HfZnIn2 [P4/mmm]; WC; compression modulus: 100 GPa